Computed values

Na2PtCuAl4Si2 (I4/mmm)
functional: r2SCAN meta-GGA
volume: 17.7 Å³ per atom

Ca5Ag2Sb (I4/mcm)
functional: r2SCAN+rVV10
largest atomic moment: 0.03 μB
magnetisation: 0.02 T
size of the spin polarisation at Fermi level: 25 %

wurtzite-derived Mg2SbN3
functional: HSE06 hybrid DFT
computed least direct gap: 2.73 eV
computed band gap with spin-orbit coupling: 2.73 eV

Lu5Bi3S12 (Pm)
functional: HSE06 hybrid DFT
computed band gap: 2.63 eV